Simulation summary

Task: estimate the r²SCAN result for Ni3CoTe8 in R-3m.
Answer: ρ_calc 6.94 g/cm3, energy relative to competing phases 9 meV/atom, cohesive energy E_c 3.28 eV per atom and total density of states (TDOS) at E_F 0.39 per eV per atom

Task: estimate the r²SCAN+rVV10 result for a (010)-oriented surface of RbGaSe2 in C2/c.
Answer: surface energy γ 0.19 J/m²